Computed values

Task: estimate the PBEsol result for a neutral K vacancy in KBaSb in P31m (27-atom cell) (remark: doubtful).
Answer: net spin moment of the cell 0.492 μB and largest spin moment on one atom 0.120 μB

Task: estimate the HSE06 result for a Te substitutional on I (Te_I) in rubidium silver iodide RbAgI2 in I-4m2 (substituted fraction x = 1/18).
Answer: lattice constant a 4.571 Å, lattice constant c 15.38 Å, mean distance from the doped site to its 2 nearest neighbours 2.717 Å and change in volume per atom -0.014 %

Task: estimate the r²SCAN result for the ordered Cd0.5Hg0.5O (11-20) surface in R-3m (5.2 Å thick film).
Answer: electron affinity 4.15 eV

Q: What does GAM give for a neutral Ga vacancy defect (Vac_Ga) (site 2 of 8) in ordered GaP0.875As0.125 in P1 (32-atom cell, chemical potentials of the pure elements) (remark: doubtful: it includes the strain energy of another functional's geometry)?
A: The formation energy is 4.33 eV.

Q: What does HSE06 give for the ordered Mg0.5Cd0.5S0.75Te0.25 (11-20) surface in R3m (8.4 Å thick film)?
A: The surface energy is 0.36 J/m².

Task: estimate the PBEsol result for pyrite-type ZnSe2.
Answer: density 6.096 g/cm³, mean distance to the nearest neighbour 2.460 Å, lattice constant a 6.243 Å and mean distance from Zn to its 6 nearest neighbours 2.621 Å
In experiments on ZnSe2 (Pa-3), a = 6.29 Å (pyrite, synthesized under high pressure).

Task: estimate the PET-OMat-S (machine-learned potential) result for a neutral Si vacancy defect (Vac_Si) (site 1 of 14) in ordered Ge0.125Si0.875 in P1 (supercell size: 32 atoms, chemical potential limit: Si-rich).
Answer: formation energy 3.39 eV

Q: What does PBEsol give for a Si substitutional on B (Si_B) in Al2BAs3 in I-4m2 (substituted fraction x = 1/5)?
A: The substitution energy is -0.59 eV.